Computed values

r²SCAN+U shifted to the HSE06 gap run on SrLaVO4 (I4mm) finished: refractive index at 589 nm (across c) = 2.16, refractive index at 589 nm (along c) = 2.13
hybrid DFT (HSE06) run on KCr5Te8 (C2/m) finished: calculated gap of one spin = 1.40 eV
DFT (r2SCAN) run on La2Ir4CuSb3 (P-4m2) finished: energy of formation = -0.68 eV per atom
DFT (r2SCAN) run on BaIn2Sn (P21/m) finished: volume = 33.1 Å³ per atom
r²SCAN+rVV10 run on Rb2CdSnTe4 (I-42m) finished: electron mass (in the ab plane) = 0.35 m_e, electron mass (along c) = 0.37 m_e
r²SCAN shifted to the HSE06 gap run on K2NpTiO6 (Fm-3m) finished: refractive index at long wavelengths = 2.26, electronic permittivity = 5.12, refractive index at 589 nm = 2.38, Abbe number = 14, onset of direct absorption at 1 per μm = 3.69 eV, calculated onset above band gap = 0.44 eV
DFT (r2SCAN) run on RhPdZnSn (I-4m2), 119Sn Mössbauer effect finished: isomer shift against CaSnO3 or SnO2 (Sn) = 1.33 mm/s, quadrupole splitting (Sn) = 0.53 mm/s, field gradient Vzz (Sn) = -6.44 ×10²¹ V/m², field gradient's asymmetry (Sn) = 0.00
DFT (r2SCAN) run on PdAg4Au5 (P4/mmm) finished: permittivity at 633 nm (ε1) = -13, permittivity at 633 nm (ε2) = 7.8